Calculated properties

Task: estimate the rev-vdW-DF2 result for the O2 adsorbate on the Rh(111) slab with a pre-existing adlayer of 1.9 Cp rings/nm² (slab area 1.57 × 10⁻¹⁴ cm² per cell).
Answer: total net Bader charge summed over the adsorbate atoms -0.85 e, work function shift upon adsorption 0.16 eV and highest harmonic vibrational frequency of the adsorbate 648 1/cm

Task: estimate the rev-vdW-DF2 result for CCHCHC adsorbed on Ru(0001) already carrying 2.0 CN adsorbates per square nanometre (slab area 1.02 × 10⁻¹⁴ cm² per cell).
Answer: total net Bader charge summed over the adsorbate atoms -0.95 e, work function shift upon adsorption -0.36 eV and highest harmonic vibrational frequency of the adsorbate 3058 1/cm

Task: estimate the r2SCAN+rVV10 result for SiMe3(NMe2) adsorbed on α-cristobalite SiO2(101) with 4.9 single silanols per nm² (coverage 0.61 per nm², intact).
Answer: q_ads (Bader, net) 0.12 e and adsorption-induced change in vacuum level, ΔE_vac -0.50 eV

Task: estimate the rev-vdW-DF2 result for Mo(CH2CHCH2)Cp(CO)2 adsorbed on Mo(110) precovered with 1.1 (Cp) per nm² (slab area 1.75 × 10⁻¹⁴ cm² per cell) (remark: it may split as it lands).
Answer: total net Bader charge summed over the adsorbate atoms -2.86 e, work function shift upon adsorption -0.48 eV and highest harmonic vibrational frequency of the adsorbate 3161 1/cm

Q: What does rev-vdW-DF2 give for Ir(cyclo[CH2CHCHCHCHCH])(EtCp) adsorbed on Ir(211)?
A: The total net Bader charge summed over the adsorbate atoms is -0.17 e, the work function change upon adsorption at one adsorbate per 1.82 nm² is -1.15 eV and the highest harmonic vibrational frequency of the adsorbate is 3103 1/cm.

Task: estimate the r2SCAN+rVV10 result for SiMe3(NMe2) adsorbed on hydroxylated α-Al2O3(0001), with 15.3 bridging OH per nm² (non-dissociative adsorption, θ = 0.73 nm⁻²).
Answer: q_ads (Bader, net) 0.03 e and adsorption-induced change in vacuum level, ΔE_vac -0.13 eV